formula	space group	system	theory	remark	result
monoclinic tellurium disulfide	C2	isolated sheet, 2L	rev-vdW-DF2	-	cleavage energy 0.36 J/m2
tetragonal ZnSr$_{2}$Ba	P4mm	-	DFT-r2SCAN	-	D(E) averaged from about 0.4 eV below to about 0.4 eV above E$_{F}$ 0.998 states/eV per atom
orthorhombic AgScTe$_{2}$O$_{8}$(0 1 0) slab	Cmmm	thickness t = 10.7 Å	DFT-HSE06	-	theoretical E$_{g}$^dir 1.117 eV
orthorhombic Al$_{5}$Cu$_{2}$NiIr$_{2}$	Amm2	-	DFT-HSE06	-	D(E) averaged from about 0.4 eV below to about 0.4 eV above E$_{F}$ 0.209 states/eV per atom
Ni$_{2}$Co$_{5}$	-	(001) surface slab, approximately 11 Å thick, {210} in cubic notation, with ruthenium replacing the outermost cobalt	HISS	doubtful: the run may have ended in a false, metastable or unconverged electronic or spin state	net spin moment 1.71 Bohr magnetons per atom
NaBaIrH6	F-43m	Ni substituting for Ir, 1 in 4	PBEsol+DMFT	-	long-time d-shell moment in the paramagnet (maximum over sites) 0.176 Bohr magnetons; largest instantaneous d-electron local moment 0.945 Bohr magnetons
Fe5PtPd3Ni	P4mm	(110) surface, 7.5 Å film	DFT-r2SCAN	-	surface energy σ 2.04 J/m2
tetragonal AgSc$_{3}$Mg$_{4}$	P4/mmm	Ti$_\text{Sc}$ defect (14-fold site), 1 out of 12	AM05	doubtful: it includes the strain energy of another functional's geometry	substitution energy 0.77 eV
hexagonal InHf$_{5}$(10-10) slab	P-62m	thickness t = 9.4 Å	DFT-PBEsol	-	D(E) averaged from about 0.2 eV below to about 0.2 eV above E$_{F}$ 1.258 states/eV per atom
wurtzite gallium phosphide	-	Te$_\text{Ga}$ defect, 1 out of 18	DD-PBE0	-	maximum atom-resolved spin moment 0.188 Bohr magnetons
cubic AlCuIrHf(1 1 0) slab	F-43m	thickness t = 8.8 Å	DFT-HSE06	-	D(E) averaged from about 0.2 eV below to about 0.2 eV above E$_{F}$ 0.448 states/eV per atom
rhombohedral Al$_{2}$Co$_{3}$Ti$_{2}$(11-20) slab	R3m	thickness t = 5.5 Å	DFT-r2SCAN	doubtful	net spin moment 0.36 Bohr magnetons per atom